{"compound": "orthorhombic La₃PtSn", "space_group": "Pnma, orthorhombic", "method": "r²SCAN+rVV10", "formation enthalpy [eV atom⁻¹]": -1.0}
{"compound": "cubic GdPt₃", "space_group": "Pm3̄m, cubic", "method": "DFT-r2SCAN", "E_form of the lowest-energy stoichiometric antisite pair [eV]": 3.51}
{"compound": "La3Pd4P4", "space_group": "Immm", "system": "(107) surface", "method": "the study of adsorption in HSE06+D4 (starting from r²SCAN's structures)", "adsorption energy ΔE_H calculated with HSE06+D4 [eV]": -1.11, "adsorption energy ΔE_S calculated with HSE06+D4 [eV]": -2.63, "hydrogen adsorption energy minus sulfur adsorption energy using HSE06 with the D4 dispersion correction [eV]": 1.52}
{"compound": "monoclinic Sr₂InGe", "space_group": "P2₁/m, monoclinic", "method": "DFT-r2SCAN", "G [GPa]": 25, "elastic modulus (E) [GPa]": 61}
{"compound": "AlTaO4", "space_group": "C2/m", "method": "DFT-HSE06", "theoretical smallest direct gap [eV]": 6.11}
{"compound": "orthorhombic Ag₂S₃", "space_group": "Fdd2, orthorhombic", "method": "DFT-HSE06", "theoretical VBM–CBM gap [eV]": 1.7}
{"compound": "SrCu2Sb2", "space_group": "I4/mmm", "method": "DFT-r2SCAN", "total magnetic moment per atom [μB per atom]": 0.0}
{"compound": "rhombohedral Ba₇Ca₂Mn₃V₂O₂₀", "space_group": "R3̄m, rhombohedral", "method": "r²SCAN+U", "total magnetic moment per atom [μB per atom]": 0.0}
{"compound": "monoclinic C₃O₂S₂F₄", "space_group": "P2₁/c, monoclinic", "method": "r²SCAN+rVV10", "total magnetic moment per atom [μB per atom]": 0.0}
{"compound": "cubic BaSrCaMoO₆", "space_group": "F4̄3m, cubic", "method": "DFT-HSE06", "theoretical smallest direct gap [eV]": 3.50, "theoretical E_g (with SOC) [eV]": 3.43}
{"compound": "tetragonal ordered Ga₀.₂₅Al₀.₇₅As(102)", "space_group": "I4̄2m, tetragonal", "method": "DFT-r2SCAN", "E_ads of H₂O (r2SCAN) [eV]": -1.33}
{"compound": "trigonal Ta₄CoC₂", "space_group": "P3̄m1, trigonal", "method": "DFT-r2SCAN", "formation enthalpy [eV atom⁻¹]": -0.4}
{"compound": "orthorhombic Hf₂Ga₂Al", "space_group": "Fdd2, orthorhombic", "method": "DFT-r2SCAN", "mean atomic volume [A^3/atom]": 17}
{"compound": "Sc2TeS2", "space_group": "Immm", "system": "interstitial Ni", "method": "r²SCAN+rVV10, against HSE06's band edges", "donor depth below E_c [eV]": 0.93, "depth of the deepest CTL from the closest band edge [eV]": 0.60}
{"compound": "Gd2Mo3O12", "space_group": "Pba2", "method": "DFT-r2SCAN", "crystallographic density D_x [g/cm3]": 4.53, "ΔE vs. competing phases [meV per atom]": 9, "energy of cohesion [eV atom⁻¹]": 6.16, "measured": "Gd2Mo3O12 (phase not stated): density 4.6 g/cm³"}
{"compound": "monoclinic Zr₁₅InSi₁₆", "space_group": "Cm, monoclinic", "method": "DFT-r2SCAN", "bulk modulus B [GPa]": 142}